Formula  Space group  Case  Functional  Remark  Result
HfZrO4  Pc, no. 7  Pd in an interstitial position, ordered alloy, at the energy minimum of the migration path  DFT-HSE06  a rival form or path lies close; not checked against measurements  relaxation volume for q = +2, EF at the VBM 19.0 Å3; defect relaxation volume in charge state +2 at EF = E_CBM 22.5 Å3
α-Al2O3  R-3c, no. 167  vacant O site adjacent to a vacant Al site, lowest-energy structure taken separately for each charge  HSEsol  not checked against measurements  relaxation volume for q = -1, EF at the VBM 4.1 Å3; defect relaxation volume in charge state -1 at EF = E_CBM -3.9 Å3; rate of change of the formation energy with equibiaxial tensile strain in (001), charge -1, Fermi level at the top of the valence band -173 meV/%; lowest slope of formation energy vs. tensile strain among defect orientations, uniaxial stress along [100], charge -1, Fermi level at the valence band maximum -97 meV/%; strain coefficient of the formation energy (tension positive) for uniaxial loading along [100] with free lateral relaxation, most positive over orientations, charge -1, Fermi level at EV -9 meV/%
khatyrkite (CuAl2)  -  Cd atom occupying a Cu lattice site  DFT-r2SCAN  not checked against measurements  Ω_rel 14.3 Å3; formation energy sensitivity to equibiaxial tensile strain in the (001) plane, ∂E_form/∂ε -105 meV/%; slope of defect formation energy vs. axial tensile strain, uniaxial stress in the [100] direction -33 meV/%
bixbyite In2O3  Ia-3, no. 206  vacant In site adjacent to an Y atom occupying an In lattice site, in the lowest-energy configuration along its migration path  DFT-r2SCAN  a rival form or path lies close; not checked against measurements  relaxation volume for q = -3, EF at the VBM 13.1 Å3; defect relaxation volume in charge state -3 at EF = E_CBM -3.1 Å3
Al8Mo3  C2/m, no. 12  N in an interstitial position, lattice parameter β = 101 deg  DFT-r2SCAN  -  ΔV_rel, 220-site supercell 3.7 Å3; minimum interatomic distance between the defect atom and Al 1.94 Å
InGaZnO4  P2/m, no. 10  Sn atom occupying an In lattice site adjacent to a Li atom occupying a Zn lattice site, cation-ordered phase, lowest-total-energy configuration at each defect charge  DD-r²SCAN  the pair may not be bound; not checked against measurements  relaxation volume for q = +2, EF at the VBM 3.7 Å3; defect relaxation volume in charge state +2 at EF = E_CBM 11.1 Å3
diamond cubic Si  -  O in an interstitial position adjacent to a substitutional Zn atom, lowest-energy structure taken separately for each charge  DD-r²SCAN  the pair may not be bound  relaxation volume for q = -2, EF at the VBM 12.1 Å3; defect relaxation volume in charge state -2 at EF = E_CBM 17.6 Å3; minimum dE_f/dε over defect orientations for biaxial tensile strain in the (001) plane, q = -2, EF at the VBM -98 meV/%; largest (most positive) strain derivative of the formation energy among defect orientations, (001) biaxial tension, charge state -2, Fermi level at the valence band maximum -88 meV/%; lowest slope of formation energy vs. tensile strain among defect orientations, uniaxial stress along [110], charge -2, Fermi level at the valence band maximum -96 meV/%; strain coefficient of the formation energy (tension positive) for uniaxial loading along [110] with free lateral relaxation, most positive over orientations, charge -2, Fermi level at EV 4 meV/%
beta-Ga2O3  C2/m  Mg on Ga's site next to interstitial H, in its lowest form at each charge  DFT-HSE06  not checked against measurements  relaxation volume for q = +1, EF at the VBM 5.7 Å3; defect relaxation volume in charge state +1 at EF = E_CBM 13.1 Å3
beta-Si3N4  P63/m, no. 176  O in an interstitial position adjacent to a C atom occupying a Si lattice site, lowest-energy structure taken separately for each charge  DFT-r2SCAN  not checked against measurements  relaxation volume for q = -2, EF at the VBM 3.3 Å3; defect relaxation volume in charge state -2 at EF = E_CBM -1.3 Å3; rate of change of the formation energy with equibiaxial tensile strain in (001), charge -2, Fermi level at the top of the valence band -130 meV/%; lowest slope of formation energy vs. tensile strain among defect orientations, uniaxial stress along [100], charge -2, Fermi level at the valence band maximum -95 meV/%; strain coefficient of the formation energy (tension positive) for uniaxial loading along [100] with free lateral relaxation, most positive over orientations, charge -2, Fermi level at EV -4 meV/%
4H-SiC  -  P atom occupying a C lattice site adjacent to a B atom occupying a C lattice site, lowest-energy structure taken separately for each charge  DFT-HSE06  not checked against measurements  relaxation volume for q = +1, EF at the VBM 15.8 Å3; defect relaxation volume in charge state +1 at EF = E_CBM 16.2 Å3; rate of change of the formation energy with equibiaxial tensile strain in (001), charge +1, Fermi level at the top of the valence band -396 meV/%; lowest slope of formation energy vs. tensile strain among defect orientations, uniaxial stress along [100], charge +1, Fermi level at the valence band maximum -200 meV/%; strain coefficient of the formation energy (tension positive) for uniaxial loading along [100] with free lateral relaxation, most positive over orientations, charge +1, Fermi level at EV -82 meV/%
monoclinic ZrO2  P21/c, no. 14  Pb atom occupying a Zr lattice site, lowest-energy structure taken separately for each charge  HSEsol  not checked against measurements  Ω_rel at q = 0 3.5 Å3; biaxial strain coefficient of the formation energy, (001) plane, tensile strain positive, charge state q = 0 -49 meV/%; dE_f/dε (uniaxial stress ∥ [100], tensile ε > 0, q = 0) -12 meV/%
alpha-Ti  -  single vacancy adjacent to a substitutional Zn atom, in the lowest-energy configuration along its migration path  DFT-r2SCAN  a rival form or path lies close; the same calculation in PBEsol missed its lab check  Ω_rel -9.2 Å3